Within HSE06 ΔSCF on r2SCAN geometries, a Zn atom (neighbours O at 1.92, 1.97 and 2.00 Å; H at 1.65 Å; nearest metal Zn at 2.78 Å; 1.65 Å from the defect) at an O vacancy holding two H (charge 0; as two H on metals; the missing O was bonded to 1 Ga and 2 Zn; nearest metals Ga at 1.8 Å, Zn at 2.0 Å, Zn at 2.8 Å, In at 2.9 Å and Ga at 3.7 Å) in amorphous InGaZnO4 of low density (4.75 g/cm³) (remark: not checked against measurements; a learned potential made the glass) is found to have a core-level Zn 2p binding-energy shift (relative to its element's mean in the defect-free film) of 0.16 eV.